Simulation summary

PBE predicts that Cs2AgGaF6 [Fm-3m] has a volume of 18.1 Å³ per atom.
PBEsol predicts that Be2GaTi3 [P-3m1] has a volume of 13.4 Å³ per atom.
r²SCAN gives VNbC2 [P-6m2] (remark: doubtful) a volume of 10.5 Å³ per atom.
PBEsol predicts that HfWO4 [Cmmm] has a volume of 11.8 Å³ per atom.